Simulation summary

hexagonal SiC in P63mc, #186, magnesium on the silicon sublattice at the Si core of a vacancy-type Frank partial, 4H polytype, Burgers vector 1/4[0001], line along ⟨11-20⟩, fault plane (0001), lowest core structure found, one defect per 12.3 Å of line
functional: DFT-r2SCAN
remark: this method missed its lab check in Si; the clean core has a lower form, which was corrected for; the core shifts or is rebuilt, so it depends on the defects' spacing
defect–dislocation binding energy at midgap EF, q = 0 at the core and q = -2 in the bulk, positive for attraction: 2.60 eV
dislocation binding energy of the defect with charge +1, positive if attractive: 4.46 eV
dislocation binding energy of the defect with charge 0, positive if attractive: 3.90 eV
dislocation binding energy of the defect with charge -1, positive if attractive: 3.00 eV
dislocation binding energy of the defect with charge -2, positive if attractive: 2.11 eV

NbCl5 adsorbed on Si-terminated NbSi2(10-12) precovered with 3.3 N(CH3)2 per nm², 1.53 nm² cell
functional: RPBE//rev-vdW-DF2
remark: the same calculation in rev-vdW-DF2 missed its lab check on clean surfaces; the layer rearranges into a higher form than its reference, and a lower one may exist; the search may have missed a lower arrangement of the layer
adsorption energy E_ads (negative = bound): 1.13 eV

W at the coincidence interface of Ir(111) with N-terminated TiN(111), one solute atom per 1.02 nm², matched at 16:13 surface cells, rotated by 13.9°, TiN strained by 0.8% and 0.8%
functional: DFT-PBEsol
remark: not checked against measurements; an idealized interface, with no sites tried inside the TiN
energy change on moving the solute from a substitutional site in bulk Ir to the most stable segregation site: -1.05 eV

I_Se-doped wurtzite CdSe (P63mc, 6.25% of Se sites, 1.1×10²¹ cm⁻³), periodic array of neutral dopants, at the undoped r2SCAN+rVV10 lattice, no spin-orbit coupling
functional: TASK on r2SCAN geometries
remark: the same calculation in HSE06 missed its lab check
Moss–Burstein shift from rigid-band filling of the pure host to the same electron concentration: 1.403 eV
m*e,opt of the undoped host in the RBA at matched carrier density: 0.474 m₀
unscreened plasmon energy of the undoped host at matched electron density in the rigid-band approximation (RBA): 1.79 eV

initially clean monoclinic ZrO2(-111) with 6.8 × 10¹⁴ O atoms per cm² replaced, each by 2 Br atoms, 1.33 nm² cell
functional: RPBE//r2SCAN+rVV10
remark: a rebuilt layer, which a real surface needn't reach
shift of the vacuum level from the unmodified surface, relative to the potential deep in the slab: 1.67 eV

the reaction AlH3(N(CH3)3)* → AlH3* + N(CH3)3* on Mo(110) precovered with 10.7 O per nm², 1.12 nm² cell
functional: RPBE//rev-vdW-DF2
remark: the layer has a lower arrangement that the search missed; the layer rearranges into a higher form than its reference, and a lower one may exist; the clean surface was searched harder than the layer; only an estimate, as no saddle converged; further bonds break past the saddle
change in transition-state energy from the clean surface, with both energies relative to the gas: 0.52 eV

amorphous gallium-zinc oxide (1:2 Ga:Zn), O atom (bonded to 1 Ga and 2 Zn; 3.73 Å from the defect) at an O vacancy (charge +2; the missing O was bonded to 1 Ga and 2 Zn; nearest metals Zn at 2.0 Å, Ga at 2.0 Å, Zn at 2.2 Å, Ga at 3.2 Å and Zn at 3.2 Å)
functional: LAK on r2SCAN geometries
remark: such values missed their lab check; a learned potential made the glass; includes a lasting rearrangement of the glass
¹⁷O C_Q: 4.98 MHz

a-GeS2, reaction Ge-S + H2S → Ge-SH + H-S of one molecule with one Ge-S bond, at one 2.42 Å bond picked for a low product, with the attacked Ge bonded to 2 S, and the leaving S to 2 Ge at an angle of 89° to the bond
functional: r2SCAN+rVV10
remark: barely checked against measurements; a learned potential made the glass; probably about 0.2 eV too low, to judge by coupled cluster on molecules; leaves out any barrier to the bond's final parting
energy of the transition state with respect to the separated reactants (free molecule and glass): 0.82 eV
barrier to reaction from the molecule's energetically most favourable state beside the bond: 0.44 eV

Si-doped InGaZnO4 (R3m, 4% of Zn sites, 4.9×10²⁰ cm⁻³), crystal with Ga and Zn in separate layers, periodic array of neutral dopants, at the undoped r2SCAN lattice, site symmetry m, no spin-orbit coupling
functional: LAK on r2SCAN geometries
remark: not checked against measurements
change in VBM energy due to doping, with the host atom cores as reference: -0.014 eV
VBM spectral weight: 82 %
percentage contribution of silicon to the valence band maximum (VBM): 0.0 %
conduction-band shift ΔEc relative to the undoped crystal, aligned at the host cores: -0.039 eV
retained spectral weight at the conduction band minimum (CBM): 99 %
Si-projected weight of the conduction-band edge: 0.3 %

InAlP2:Cd (P-4m2, [Cd] = 6.8×10²⁰ cm⁻³, 6.25% of Al sites), ordered alloy, periodic array of neutral dopants, at the undoped r2SCAN lattice, no spin-orbit coupling
functional: DFT-r2SCAN
remark: not checked against measurements
no. of itinerant holes per dopant atom: 1

a single In adatom on Si(100)-(2×1), with one OH and one H on each dimer, and every OH on the same side of the row
functional: r2SCAN+rVV10
remark: this method missed its lab check on metal adatoms; may depend on the cell and k-mesh
energy change on adsorbing an isolated atom on the surface (negative if bound): -1.456 eV

cubic CaF2, F monovacancy, net spin 0 μB at charge +1 and 1 μB at charge 0
functional: DFT-r2SCAN
remark: such values missed their lab check
Franck–Condon shift dFC in charge state +1, from the geometry of charge state 0: 1.89 eV
mean number of phonons emitted (Huang–Rhys factor) on relaxing in charge state +1 from the charge 0 geometry: 55
effective phonon energy at charge +1, +1/0 configuration coordinate: 29 meV
effective phonon energy at charge 0, +1/0 configuration coordinate: 32 meV
emission linewidth at 0 K for hole capture by the 0 charge state: 0.63 eV

amorphous HfO2/amorphous InGaZn4O7 heterostructure, O atom (bonded to 1 Ga at 1.84 Å, 1 Zn at 1.99 Å and 1 In at 2.15 Å; 2.0 Å from the defect's centre; 1.9 Å into the amorphous InGaZn4O7 from the interface) at a Zn vacancy with added H (charge -1; 1.4 Å into the amorphous InGaZn4O7 from the interface) in a stack
functional: PBEsol ΔSCF on HSE06 geometries
remark: atoms' shifts narrowly missed their lab check; one small model of the interface; includes a wider rearrangement of the stack; the passivant doesn't stay bonded at the defect
O 1s binding energy shift relative to the average inside the defect-free amorphous InGaZn4O7: -0.06 eV
initial-state part of ΔEB(O 1s) w.r.t. the mean EB of interior sites in amorphous InGaZn4O7 with the defect absent: -0.35 eV
screening contribution to the O 1s binding-energy shift with respect to the average inside the a-InGaZn4O7 without the defect: 0.29 eV

Si0.5Ge0.5(100) slab with one Si-bound OH and one Ge-bound H per dimer, alternating between the two sides of the row, I atom (bonded to Si of the surface) of reacted SiH2I2 (split into H2ISi (on Ge) and I (on Si)), coverage 0.82 per nm²
functional: r2SCAN on r2SCAN+rVV10 geometries
remark: one random arrangement of the alloy; other products may be lower
net Bader charge of the iodine atom in the ground state: -0.56 e
Bader charge on core-ionised I, counting the hole's positive charge: 0.06 e
gain in QTAIM electron population of the adsorbate due to the core hole (exaggerates the charge transfer): 0.31

AlAs (F-43m) at a substitutional S doping level of 6.8×10²⁰ cm⁻³ (As-site dopant fraction x = 3.12%), periodic array of neutral dopants, at the undoped r2SCAN lattice, no spin-orbit coupling
functional: TASK on r2SCAN geometries
remark: the same calculation in HSE06 missed its lab check
m*e,opt of the undoped host in the RBA at matched carrier density: 0.388 m₀
unscreened plasmon energy of the undoped host at matched electron density in the rigid-band approximation (RBA): 1.56 eV

Cl on O's site in amorphous In-Ga-Zn oxide (In:Ga:Zn = 3:2:1), at an O site originally bonded to Ga at 1.86 Å, Ga at 1.95 Å, In at 2.15 Å
functional: DFT-HSE06
remark: a learned potential made the glass; not checked against measurements; one site in one model; includes a lasting rearrangement of the glass
Fermi level, counted upwards from the conduction band minimum, at which the ion takes two electrons and parts into a neutral O vacancy and a distant ion (charge +1): 1.06 eV

wurtzite GaN alloyed with Cr at 4.17% of the cation sites, stress-free, one quasi-random Ga46Cr2N48 cell
functional: r2SCAN+rVV10
cell volume per cation: 22.66 Å3
c/a: 1.622
mean wurtzite internal parameter u: 0.3777
spin-only net moment per cell, calculation started from ferromagnetic alignment: 6 Bohr magnetons

bare (10-10)-oriented GaN surface, ordered monolayer of the sulfonic acid C12H26O3S (R-SO3H → RSO3* + H*, R = dodecyl, H* on a surface anion), 2.43 molecules per nm², 2 per cell
functional: r2SCAN+rVV10 on rev-vdW-DF2 geometries
remark: not checked against measurements
average reaction energy per adsorbate (uncoated surface and gas as reference, negative = favourable): -4.98 eV

tetragonal polymorph of Hf0.5Zr0.5O2 (P42/nmc) with 3.12% of its cation sites taken by Ca and 6.25% by Ta, stress-free, one quasi-random Zr15Hf14Ta2CaO64 cell
functional: DFT (LDA)
remark: not checked against measurements; the tetragonal cell is distorted, and is tetragonal only on average
shortest edge length of the pseudo-cubic unit cell: 5.039 angstrom
intermediate pseudocubic lattice parameter: 5.049 angstrom
maximum pseudocubic lattice parameter: 5.096 angstrom

bare monoclinic HfO2(-111), reaction HfCp(NMe2)3 → Hf(C5H5)(NMe2)2* + NMe2* (dissociative adsorption), 1.31 nm² cell
functional: RPBE//r2SCAN+rVV10
remark: r2SCAN+rVV10 missed its lab check on barriers; a higher saddle may lie on the way; the saddle covers only a later part of the step; the saddle covers only part of the step; the saddle may be that of another motion
backward reaction barrier: 0.28 eV

oxygen interstitial near the heterointerface of an amorphous ZrO2 film on amorphous Al2O3, 2.7 Å into the amorphous Al2O3 from interface 1, bonded to 1 Al + 1 O at charge +2, bonded to 2 Al + 1 Zr at charge -2
functional: DFT-r2SCAN
remark: one site in one model; a metastable level in HSE06; the same calculation in HSE06 missed its lab check
Et − Ev (+2/+1), a-ZrO2: 0.69 eV
Et − Ev (+1/0), a-ZrO2: 0.39 eV

trigonal Al3Ni2 in P-3m1, #164, Os diffusing by the vacancy mechanism, on Al's site, paired with a vacancy of Al
functional: RPBE on r2SCAN geometries
remark: not checked against measurements; the host rearranges differently round the pair and the lone vacancy; in the lowest pair an atom of Ni has filled the Al vacancy and left its own site empty
solute–vacancy binding energy (positive = attractive): 0.23 eV

vanadium in place of an titanium atom in amorphous Ti47N33O20, mean over sites
functional: DFT-r2SCAN
remark: not checked against measurements; a learned potential made the glass; sites were chosen for an easy hop of the host's atom
impurity–vacancy binding energy with a neighboring V_Ti (positive values mean attraction): -0.09 eV
vacancy exchange barrier with a neighboring Ti vacancy: 0.87 eV
difference in vacancy-mediated diffusion activation energy from Ti self-diffusion, taken as barrier difference less vacancy binding energy: 0.04 eV

adsorbate-free Ir (111) facet, O atom (bonded to C; one of 3 alike) of intact adsorbed Co(CO)3(NO), coverage 0.98 per nm²
functional: PBEsol ΔSCF on r2SCAN+rVV10 geometries
remark: not checked against measurements; at best metastable, as a reacted form is lower
O 1s binding energy shift relative to O bonded to C in gas-phase Co(CO)3(NO) (work function of the adsorbate-free surface added): -3.09 eV

Pca2₁ ZrO2 with 6.25% Ca on cation sites, compensated by vacancies on 3.12% of O sites, clamped to the polar phase's (001) plane at +2% biaxial strain, in its own lowest orientation, one quasi-random Zr30Ca2O62 cell
functional: DFT-r2SCAN
remark: not checked against measurements; the polar phase is strongly distorted
relative energy with respect to the ferroelectric Pca2_1 film: -18.8 meV per formula unit

amorphous Ta2O5 layer between (001)-oriented TiN electrodes with an additional 5.2 oxygen atoms per square nanometre, Ti atom (bonded to 4 O at 1.82 to 2.06 Å and 1 N at 1.95 Å; bonded to the added O; 1.9 Å into the amorphous Ta2O5 from the electrode's outer plane) at interstitial O (1.8 Å into the amorphous Ta2O5 from the electrode's outer plane) in a stack
functional: LAK ΔSCF on r2SCAN geometries
remark: atoms' shifts narrowly missed their lab check; one small model of the interface; includes a wider rearrangement of the stack; atoms move off their sites; a final state screened by an electron from the metal, up to 1 eV under the poorly screened one
ΔEB(Ti 2p) relative to the same atom in the defect-free system: 0.47 eV

zinc-blende GaAs, defect pair of As-site O and Ga-site Si, charge +2, Cs symmetry, local vibrational mode: the highest of 4, shared by the defect's O and Si
functional: PBEsol at r2SCAN's lattice
harmonic mode frequency ω (64-site supercell, Brillouin zone sampled at one point): 827 1/cm

hydroxylated α-Al2O3(0001) slab bearing 15.3 bridging OH per square nanometer of surface, band of the O-H stretch of weakly hydrogen-bonded OH bonded to two Al (mixed with the O-H stretch of hydrogen-bonded OH bonded to two Al; one mode per cell) at the reacting site after the step O-H* + SiH2Cl2 → O-SiH2Cl* + HCl, 1.4 nm² cell
functional: rev-vdW-DF2
remark: such values missed their lab check in r2SCAN+rVV10; the product may have lower forms
band position (harmonic approximation): 3660 1/cm

amorphous Ga2O3, O atom (bonded to 3 Ga at 1.84 to 1.97 Å) (the higher in coupling of 2 such), defect-free, quenched sample 7
functional: DFT-r2SCAN
remark: such values missed their lab check; a learned potential made the glass
¹⁷O C_Q: 5.71 MHz
quadrupole asymmetry parameter η: 0.32

amorphous gallium-zinc oxide (5:1 Ga:Zn), Ga atom (bonded to 4 O at 1.83 to 1.87 Å) (the 3rd highest in coupling of 3 such), defect-free, quenched sample 7
functional: DFT-r2SCAN
remark: such values missed their lab check; a learned potential made the glass
⁷¹Ga QCC (C_Q): -11.1 MHz
quadrupole asymmetry parameter η: 0.53

amorphous multicomponent oxide with In, Ga and Zn cations in a mole ratio of 2:1:3, O atom (bonded to 2 In, 1 Ga and 1 Zn; 3.05 Å from the defect) at interstitial H (charge -1; as a hydroxyl; nearest metals Zn at 2.4 Å, Zn at 2.5 Å, Ga at 2.5 Å, In at 2.8 Å and Ga at 3.0 Å)
functional: LAK on r2SCAN geometries
remark: such values missed their lab check; a learned potential made the glass; metals trap two of the electrons, and in HSE06 such forms are almost never as stable as charge +1; includes a lasting rearrangement of the glass
¹⁷O C_Q: 2.25 MHz

w-AlN, defect pair of N-site C and Al-site Ti, charge -1, Cs symmetry
functional: HSE06 at r2SCAN's lattice
⟨d(C–Al)⟩ over 3 Al neighbors of the defect C: 1.903 angstrom